Simulation summary

compound	system	method	remark	result
gas-phase reaction HfCpCl3 + Si(NH2)4 → Hf(NHSi(NH2)3)CpCl2 + HCl	second reactant: a molecular model of an amino group; surface modeled: silicon nitride	PW6B95-D3(BJ)//ωB97X-D3(BJ)	not checked against measurements; the saddle lies below the separated products; another of the model's groups binds in the highest saddle, which may lie too low	Δ‡H at 298 K (singlet PES, referenced to separated reactants) -6.3 kJ mol⁻¹
vapor-phase conversion of Si(CH3)3(N(CH3)2) to Si(CH2CH3)(CH3)2(N(CH3)2) through ligand exchange with Zn(C2H5)2 (coproduct Zn(C2H5)(CH3))	-	PW6B95-D3(BJ)//ωB97X-D3(BJ)	not checked against measurements	Δ‡H at 298 K (singlet PES, referenced to separated reactants) 140.8 kJ mol⁻¹
gas-phase reaction TiCp(OMe)3 + HF → TiCpF(OMe)2 + MeOH	-	CCSD(T)//PBE0-D3(BJ)	not checked against measurements; the reactants first form a complex; the barrier from the reactants' complex may be much higher	one-step enthalpic barrier at 298 K, measured from the isolated reactants -13.4 kJ mol⁻¹
SnCl4 + HCOOH → Sn(HCOO)Cl3 + HCl (gas-phase protonolysis)	-	ωB97M-V//ωB97X-D3(BJ)	this method missed its lab check on activation energies	Δ‡H at 298 K (singlet PES, referenced to separated reactants) 42.9 kJ mol⁻¹
gas-phase reaction MoOF4 + cyclo[OSiH2OSiH2OSiH2OSiH2] → MoO(OSiH2OSiH2OSiH2OSiH2F)F3	second reactant: a molecular model of a siloxane ring of four Si; surface modeled: silica	PW6B95-D3(BJ)//ωB97X-D3(BJ) (ωB97X-V for some structures)	not checked against measurements	Δ‡H at 298 K (singlet PES, referenced to separated reactants) 12.7 kJ mol⁻¹
gas-phase reaction Ga(NEt2)3 + H2S → Ga(NEt2)2(SH) + HNEt2	-	ωB97M(2)//PBE0-D3(BJ)	not checked against measurements; the reactants first form a complex; the barrier from the reactants' complex may be much higher	one-step enthalpic barrier at 298 K, measured from the isolated reactants -3.0 kJ mol⁻¹
gas-phase reaction SnH3(vinyl) → SnH2 + C2H4	-	CCSD(T)//PBE0-D3(BJ)	not checked against measurements	single-step enthalpy barrier at 298 K 219.7 kJ mol⁻¹
vapor-phase ligand metathesis of ScBr3 with SiH2Cl2 giving ScBr2Cl and SiH2BrCl	-	r2SCAN-D4//ωB97X-D3(BJ)	not checked against measurements	Δ‡H at 298 K (singlet PES, referenced to separated reactants) 8.7 kJ mol⁻¹
gas-phase reaction Al(tBu)3 + NH3 → Al(tBu)2(NH2) + isobutane	-	CCSD(T)//PBE0-D3(BJ)	not checked against measurements; the barrier from the reactants' complex may be much higher	one-step enthalpic barrier at 298 K, measured from the isolated reactants 9.0 kJ mol⁻¹
gas-phase reaction CH2NH → HCN + H2	-	RPBE//PBE0-D3(BJ)	the same calculation in ωB97M-V missed its lab check on main-group barriers	single-step activation enthalpy at 298 K 366.7 kJ mol⁻¹
gas-phase insertion reaction of SiF2 with SiHCl3 giving SiHCl2SiClF2	-	PW6B95-D3(BJ)//ωB97X-D3(BJ)	the same calculation in ωB97M-V missed its lab check on activation energies	Δ‡H at 298 K (singlet PES, referenced to separated reactants) 54.8 kJ mol⁻¹
the gas-phase reaction Al(CH3CH(CH2)CH3)Cl2 → Al(CH3)Cl2 + CH3CHCH2	-	r2SCAN-D4//PBE0-D3(BJ)	the same calculation in ωB97M-V missed its lab check on main-group barriers	single-step activation enthalpy at 298 K 126.5 kJ mol⁻¹
gas-phase reaction PH2(iPr) → PH3 + propene	-	ωB97M-V//PBE0-D3(BJ)	not checked against measurements	single-step enthalpy barrier at 298 K 293.2 kJ mol⁻¹; G_TS − G_reactants at 298 K and 1 bar, single step 292 kJ mol⁻¹; G_TS − G_reactants at 500 K and 1 bar, single step 292 kJ mol⁻¹; G_TS − G_reactants at 700 K and 1 bar, single step 291 kJ mol⁻¹
gas-phase reaction BMe2(iBu) → BHMe2 + Me2C=CH2	-	ωB97M(2)//ωB97M-V	the same calculation in ωB97M-V missed its lab check	single-step enthalpy barrier at 298 K 119.9 kJ mol⁻¹
gas-phase reaction AlH2(CH3O) → AlH3 + HCHO	-	CCSD(T)//PBE0-D3(BJ)	the same calculation in ωB97M-V missed its lab check on main-group barriers; the saddle lies below the separated products	single-step activation enthalpy at 298 K 186.3 kJ mol⁻¹
gas-phase reaction SiH3OCH(CH2N(CH3)2)(CH3) → SiHOCH(CH2N(CH3)2)(CH3) + H2	-	RPBE//PBE0-D3(BJ)	the same calculation in ωB97M-V missed its lab check on main-group barriers	single-step activation enthalpy at 298 K 223.9 kJ mol⁻¹
the gas-phase reaction CH2CHCHCCH2 → CH2CCHCCH + H2	-	r2SCAN+rVV10//PBE0-D3(BJ)	the same calculation in ωB97M-V missed its lab check on main-group barriers	single-step activation enthalpy at 298 K 328.7 kJ mol⁻¹
RhCl(CO)2 + H2O2 → Rh(OOH)(CO)2 + HCl (gas-phase protonolysis)	-	ωB97M-V//ωB97X-D3(BJ)	this method missed its lab check on activation energies; the saddle lies below the separated products	Δ‡H at 298 K (singlet PES, referenced to separated reactants) 10.9 kJ mol⁻¹
gas-phase reaction Al(N(CH3)2)2I → AlH(N(CH3)2)I + CH3NCH2	-	r2SCAN+rVV10//PBE0-D3(BJ)	the same calculation in ωB97M-V missed its lab check on main-group barriers; the saddle lies below the separated products	single-step activation enthalpy at 298 K 156.8 kJ mol⁻¹
gas-phase reaction Hf(OEt)4 + HF → HfF(OEt)3 + EtOH	-	CCSD(T)//PBE0-D3(BJ)	not checked against measurements; the reactants first form a complex; the barrier from the reactants' complex may be much higher	one-step enthalpic barrier at 298 K, measured from the isolated reactants -40.0 kJ mol⁻¹
gas-phase reaction Pb(OtBu)2 → Pb(OH)(OtBu) + Me2C=CH2	-	PBE0-D3(BJ)	not checked against measurements	single-step enthalpy barrier at 298 K 234.1 kJ mol⁻¹; ΔS^‡ for one step at 298 K, 1 bar 8 J/(mol K)
gas-phase reaction GeBr4 + HF → GeFBr3 + HBr	-	PBE0-D3(BJ)	not checked against measurements; the barrier from the reactants' complex may be much higher	one-step enthalpic barrier at 298 K, measured from the isolated reactants 113.5 kJ mol⁻¹; single-step activation entropy from isolated reactants at T = 298 K, p = 1 bar -128 J/(mol K)
gas-phase reaction AsH2(OtBu) → AsH + tBuOH	-	ωB97M-V//PBE0-D3(BJ)	not checked against measurements; the products need a change of spin	single-step enthalpy barrier at 298 K 205.1 kJ mol⁻¹; G_TS − G_reactants at 298 K and 1 bar, single step 205 kJ mol⁻¹; G_TS − G_reactants at 500 K and 1 bar, single step 205 kJ mol⁻¹; G_TS − G_reactants at 700 K and 1 bar, single step 205 kJ mol⁻¹
addition channel of the gas-phase VOCl3 + H2O reaction leading to V(OH)2Cl3	-	PBE0-D3(BJ)//ωB97X-D3(BJ)	not checked against measurements	Δ‡H at 298 K (singlet PES, referenced to separated reactants) 123.8 kJ mol⁻¹